First-principles data

We ran HSE06 + spin-orbit coupling on holes in zircon-type ScVO4 in I41/amd and found that its peak τ-scaled power factor σS²/τ at 300 K is 9.6 ×10¹⁰ W/(m K² s), its peak τ-scaled power factor σS²/τ at 600 K is 27 ×10¹⁰ W/(m K² s) and its peak τ-scaled power factor σS²/τ at 900 K is 43 ×10¹⁰ W/(m K² s). When electron carriers in scheelite zirconium germanate is calculated with HSE06 + spin-orbit coupling, the peak τ-scaled power factor σS²/τ at 300 K is 23 ×10¹⁰ W/(m K² s), the peak τ-scaled power factor σS²/τ at 600 K is 43 ×10¹⁰ W/(m K² s) and the peak τ-scaled power factor σS²/τ at 900 K is 51 ×10¹⁰ W/(m K² s). When electron carriers in Ta2ZnN4 in #227 is calculated with r2SCAN + spin-orbit coupling (remark: The undoped crystal's own electrons and holes change the coefficient by 10 μV/K or more up to 10¹⁸ per cm³ at 600 K and up to 10¹⁹ at 900 K, and the second set's often at heavier doping and lower temperature too. Those values hang on the gap, and on giving electrons and holes the same relaxation time. r2SCAN usually makes a gap too narrow. HSE06 gives these bands a gap of 1.10 eV), the peak τ-scaled power factor σS²/τ at 300 K is 3.7 ×10¹⁰ W/(m K² s), the peak τ-scaled power factor σS²/τ at 600 K is 10 ×10¹⁰ W/(m K² s) and the peak τ-scaled power factor σS²/τ at 900 K is 19 ×10¹⁰ W/(m K² s). We ran HSE06 + spin-orbit coupling on hole-type charge carriers in Nb2Ba2O7 in #36 and found that its peak τ-scaled power factor σS²/τ at 300 K is 16 ×10¹⁰ W/(m K² s), its peak τ-scaled power factor σS²/τ at 600 K is 22 ×10¹⁰ W/(m K² s) and its peak τ-scaled power factor σS²/τ at 900 K is 25 ×10¹⁰ W/(m K² s).